First-principles data

We ran PBEsol on Zr3Ti5N4 [Amm2] and found that its a is 6.219 Å, its unit-cell edge length b is 6.947 Å, its unit-cell edge length c is 7.450 Å, its ρ is 5.871 g cm⁻³, its average distance from each atom to its closest neighbor is 2.108 Å and its average distance from Zr to its 3 nearest neighbors is 2.216 Å.

We ran PBEsol on rhombohedral BiF4Na(11-20) [#166] (t_film = 8.0 Å) (remark: doubtful: it includes the strain energy of another functional's geometry) and found that its surface energy σ is 0.26 J m⁻².

When a neutral Se vacancy (site 1 of 2) in Hf2SSe2Te [P3m1] (24-atom cell) is calculated with r²SCAN+D3(BJ), the density of states within about 0.4 eV of the Fermi energy is 0.282 states/eV per atom.

We ran PBEsol+D3 on a neutral phosphorus vacancy (next to 3 B and 1 Ga) in rhombohedral BGaP2 [#160] (28 atoms/cell) (remark: doubtful) and found that its cell spin magnetic moment is 0.000 μ_B and its largest on-site spin moment is 0.000 μ_B.

When the (110) surface of ScAlN2 [P4/mmm] (4.3 Å film) is calculated with r²SCAN, the VBM depth below vacuum is 3.60 eV.

We ran SevenNet-0 (machine-learned potential) on monoclinic Au3CoCu2In6 [#10] and found that its E_f is -0.07 eV/atom.

When a copper atom occupying a magnesium lattice site in CsCl-type MgSc (1 in every 16 substituted) is calculated with PET-MAD-S 1.6 (machine-learned potential), the substitution energy is -0.16 eV.

We ran PBE on tetragonal N5ScV4 [#123] and found that its density of states within about 0.4 eV of the Fermi energy is 0.597 states/eV per atom.